| formula | symmetry | functional | remark | mixing energy relative to Se and S in the P3221 structure [meV atom⁻¹] |
|---|---|---|---|---|
| triclinic Se2S | #1 | PBE+D3(BJ) | doubtful: the cell and its end members may not have kept one structure | 27.22 |
| monoclinic SeS5 | #5 | PBE+D3(BJ) | doubtful: the cell and its end members may not have kept one structure | 16.46 |